First-principles data

[PBEsol+U] SnGe₃Si₂N₈ in Pm, #6, vanadium substituting for germanium (site 1 of 3), 1 in 6: net spin moment of the cell = 1.001 μB, largest spin moment on one atom = 1.016 μB
[DFT-PBE] Ga₂NP in Pmn2₁, #31 (remark: doubtful: it includes the strain energy of another functional's geometry): energy of formation = -0.27 eV per atom
[revPBE] monoclinic AlGaO3 in C2/m, (100) surface, 10.4 Å film: ionization potential = 6.77 eV
[DFT-PBEsol] Ti₅HfN₆ in P1̄, #2, oxygen substituting for nitrogen (next to 2 Hf and 4 Ti), 1 in 12: density of states within about 0.4 eV of the Fermi level = 0.405 states/eV per atom
[SevenNet-0+D3(BJ) (machine-learned potential)] ZnMg₂O₃ in Immm, #71, (001)-oriented surface, 4.5 Å film: surface energy = 2.64 J/m²
[DFT (LDA)] A-type Y2O3 in P-3m1, (0001) surface, 17.7 Å film: electron affinity = 2.38 eV [experiment: Y2O3 (Ia-3): electron affinity = 1.84 eV]
[hybrid DFT (HSE06)] ZnTe, (110)-oriented surface, 4.4 Å film: calculated smallest direct gap = 3.206 eV [experiment: bulk ZnTe (F-43m): band gap = 2.26 eV (298 K)]
[PET-OMAD-S (machine-learned potential)] SrCu2O3 in Pmmn, Lu substituting for Sr, 1 in 8: substitution energy = 0.21 eV